First-principles data

compound, functional, Eea [eV]
"1:1:1 Cl/F/H-terminated 3C-SiC(111) (Si face, −2% strain)", hybrid DFT (HSE06), 5.36
Si(111) surface with 2/3 ML of H and 1/3 ML of Br at a strain of +0.5%, hybrid DFT (HSE06), 4.43